Computed values

formula  symmetry  system  method  remark  formation energy [eV]
TiMoSe4  Cm  neutral Mo-on-Ti antisite, 36-atom cell, from the pure elements  r²SCAN  doubtful: it includes the strain energy of another functional's geometry  0.92
Ge₅NbSi₃Ti₃  P2  neutral Ge vacancy defect (next to 8 Ge, 2 Nb, 1 Si and 3 Ti), 36-atom cell, from the pure elements  HSE  doubtful: it includes the strain energy of another functional's geometry  1.88
HfIrRhSn  I4̄m2  neutral Hf vacancy defect, 32-atom cell, from the pure elements  r²SCAN  -  2.64
CaAgAl6  P4/mmm  neutral Al vacancy (5-fold site), 32-atom cell, from the pure elements  SevenNet-l3i5 (machine-learned potential)  -  0.76
Sn3Ge3Si10  Cm  neutral Sn vacancy (next to 1 Ge and 3 Si), 32-atom cell, from the pure elements  HSE  doubtful: it includes the strain energy of another functional's geometry  3.75
Cd₂S₂Se₃Zn₃  Cm  neutral Zn vacancy defect (next to 3 S and 1 Se), 30-atom cell, from the pure elements  MACE-MPA-0 (machine-learned potential)  -  2.79
W3MoSe3Te5  Cm  neutral Te vacancy (site 2 of 5), 24-atom cell, from the pure elements  PET-OMAD-S (machine-learned potential)  doubtful: it includes the strain energy of another functional's geometry  2.63
N₄Sc₅  R3̄m  neutral Sc vacancy defect (site 1 of 3), 36-atom cell, N-rich  HSE  doubtful: it includes the strain energy of another functional's geometry  2.18